Simulation summary

La2MnAl3 (R-3m) | DFT (r2SCAN) | states at the Fermi level per eV per atom of its element (La 5d): 0.70 | states at the Fermi level per eV per atom of its element (La 4f): 0.11 | states at the Fermi level per eV per atom of its element (Mn 3d): 0.50 | states at the Fermi level per eV per atom of its element (Al 3p): 0.27